{"compound": "MoRh3Zn2", "space_group": "P4/mmm", "method": "PBEsol", "mean atomic volume [Å³ per atom]": 13.5}
{"compound": "Ag5Al6", "space_group": "C2/m", "method": "PET-OMat-S (machine-learned potential)", "mean atomic volume [Å³ per atom]": 16.9}
{"compound": "Sc5SbSe4", "space_group": "Immm", "method": "MACE-MPA-0 (machine-learned potential)", "mean atomic volume [Å³ per atom]": 21.5}
{"compound": "La3Pd2NiSn3", "space_group": "P-62m", "method": "PBEsol", "mean atomic volume [Å³ per atom]": 22.6}
{"compound": "Fr3CsH4O4", "space_group": "P1", "method": "r2SCAN", "mean atomic volume [Å³ per atom]": 19.6}
{"compound": "TaW4Ir5", "space_group": "P4/mmm", "method": "r2SCAN", "mean atomic volume [Å³ per atom]": 15.1}
{"compound": "Al3InNPAs2", "space_group": "Pmm2", "method": "GFN1-xTB (tight binding)", "mean atomic volume [Å³ per atom]": 19.9}
{"compound": "Ta3S4", "space_group": "P6_3/m", "method": "r2SCAN", "mean atomic volume [Å³ per atom]": 19.2}
{"compound": "LuAlTa2O8", "space_group": "P2", "method": "r2SCAN", "mean atomic volume [Å³ per atom]": 11.3}
{"compound": "Y4SiAs2Se", "space_group": "I-4m2", "method": "MACE-MPA-0 (machine-learned potential)", "mean atomic volume [Å³ per atom]": 24.9}
{"compound": "Ca2Cu3InSn4", "space_group": "P-4m2", "method": "PET-OMat-S (machine-learned potential)", "mean atomic volume [Å³ per atom]": 23.1}
{"compound": "MnPt4CoNi3", "space_group": "Imm2", "method": "PBEsol", "mean atomic volume [Å³ per atom]": 12.9}
{"compound": "ordered Sc0.5In0.5N", "space_group": "Pmc2_1", "method": "GAM", "mean atomic volume [Å³ per atom]": 15.6}
{"compound": "Sc4Mo4B3C3", "space_group": "P-1", "method": "PET-OMAD-S (machine-learned potential)", "mean atomic volume [Å³ per atom]": 13.2}
{"compound": "YGeS", "space_group": "P4/nmm", "method": "PET-OMAD-S (machine-learned potential)", "mean atomic volume [Å³ per atom]": 20.2}
{"compound": "Ti8Co6PdPt", "space_group": "P2/m", "method": "MACE-MPA-0 (machine-learned potential)", "mean atomic volume [Å³ per atom]": 14.0}